Computed values

| formula | case | functional | remark | log10 k (k in s⁻¹) at 100 °C | log10 k (k in s⁻¹) at 200 °C | log10 k (k in s⁻¹) at 300 °C | log10 k (k in s⁻¹) at 400 °C |
|---|---|---|---|---|---|---|---|
| Mo(110) surface, no adsorbates or surface termination groups | reaction OMe* → O* + CH3* (ligand's decomposition on a metal; following MeOH → OMe* + H), 1.12 nm² cell | transition-state theory on RPBE//r2SCAN+rVV10 | a structure isn't fully relaxed | -1.1 | 1.9 | 4.0 | 5.4 |